{"formula": "TaNbO2I4", "sg": "No. 8", "xc": "LDA", "remark": "doubtful: it includes the strain energy of another functional's geometry", "formation energy referenced to the C2/m phases of TaOI2 and NbOI2 [meV/atom]": -1.391}